luzonite-type InGa3As4
functional: PET-OMat-S+D3(BJ) (machine-learned potential)
remark: without LO-TO splitting
highest phonon wavenumber at q = 0 (without LO–TO splitting): 249 cm⁻¹

Ta2AlC MAX phase
functional: r²SCAN
lowest ω_opt(Γ) (< 0 if imaginary): 65.53 cm⁻¹

MnHfN2 (P3m1)
functional: r²SCAN
remark: doubtful: a missing or small moment may come from starting with too little spin, or none; without LO-TO splitting
highest phonon wavenumber at q = 0 (without LO–TO splitting): 710 cm⁻¹

SrLaAg2Ga2 (P-3m1)
functional: GGA-PBEsol
remark: doubtful: it relaxed to a cell whose proportions differ from the given one's by over 8%
mean density of states in a window of roughly ±0.2 eV centred on E_F: 0.866 states/eV per atom